vdW-DF2 gives orthorhombic IrNi₄ (space group #71) a net magnetic moment μ of 0.47 Bohr magnetons per atom.
HSEsol gives orthorhombic Co₂Cu₃Pd₂ (space group #44) (+2% uniaxial deformation along [100], cell otherwise fixed) a net magnetic moment μ of 0.71 Bohr magnetons per atom.
rVV10 gives tetragonal MgMnSi (space group #129) a net magnetic moment μ of 0.57 Bohr magnetons per atom.
PBEsol predicts that CsMnBr3 (space group P63/mmc) (+2% biaxial strain in the (0001) plane, other dimensions held) (remark: not the ground state) has a net magnetic moment μ of 1.00 Bohr magnetons per atom.
LDA gives orthorhombic CN₂Ni (space group #63) a net magnetic moment μ of 0.00 Bohr magnetons per atom.
PBEsol predicts that hexagonal CrPt₆V (space group #187) (remark: doubtful: two programs disagree under PBEsol) has a net magnetic moment μ of 0.40 Bohr magnetons per atom.
HISS predicts that rhombohedral AlCrGaInO₆ (space group #146) (UUD spin structure) has a net magnetic moment μ of 0.10 Bohr magnetons per atom.
PBEsol predicts that Rh5Cu4 (space group I4/mmm) (on the lattice of Rh5Pt4) has a net magnetic moment μ of 0.27 Bohr magnetons per atom.
TM gives monoclinic Al₂Co₃Ni (space group #8) a net magnetic moment μ of 0.54 Bohr magnetons per atom.
HSE06 gives tetragonal MnO₄Rb₃ (space group #121) a net magnetic moment μ of 0.25 Bohr magnetons per atom.
vdW-DF2 predicts that hexagonal B₂Mn (space group #191) has a net magnetic moment μ of 0.00 Bohr magnetons per atom. In experiments on it, the saturation moment per atom is 0.0833 μB (AlB2 type, bulk magnetic measurements).
HSE06 gives rocksalt CoO ((110) plane strained biaxially by -0.8%) (remark: not the ground state) a net magnetic moment μ of 1.50 Bohr magnetons per atom.
optB88-vdW gives orthorhombic CoNa₂S₂ (space group #72) a net magnetic moment μ of 0.58 Bohr magnetons per atom.
r2SCAN+rVV10 predicts that tetragonal MnNiZn₂ (space group #139) (under 3 GPa) has a net magnetic moment μ of 0.95 Bohr magnetons per atom.
HSE06 predicts that Fe3Pt12Al (space group P4/mmm) (+2.25% biaxial strain in the (001) plane) has a net magnetic moment μ of 0.42 Bohr magnetons per atom.
PBEsol predicts that IrNi6Cu (space group P4/mmm) has a net magnetic moment μ of 0.35 Bohr magnetons per atom.
r²SCAN gives rhombohedral CdGeMn₂O₆ (space group #146) a net magnetic moment μ of 0.20 Bohr magnetons per atom.
r²SCAN gives cubic F₃V (space group #221) (spiral magnetic structure, 90° turn angle) a net magnetic moment μ of 0.00 Bohr magnetons per atom.
r²SCAN gives tetragonal Fe₂Ga₄Sc (space group #139) (under 8 GPa) a net magnetic moment μ of 0.62 Bohr magnetons per atom.
PBEsol predicts that tetragonal CrPd₅Te (space group #123) (under 8 GPa) has a net magnetic moment μ of 0.00 Bohr magnetons per atom.
PBEsol predicts that tetragonal GaMn₂Zn (space group #139) has a net magnetic moment μ of 0.00 Bohr magnetons per atom.
v2-sregTM predicts that tetragonal CrGaPt₂ (space group #123) has a net magnetic moment μ of 0.00 Bohr magnetons per atom.
AM05 predicts that tetragonal HfHg₃Mn₂ (space group #123) has a net magnetic moment μ of 0.00 Bohr magnetons per atom.
PBEsol gives cubic Ba₂IrO₆Sr (space group #225) (remark: doubtful: a missing or small moment may come from starting with too little spin, or none) a net magnetic moment μ of 0.00 Bohr magnetons per atom.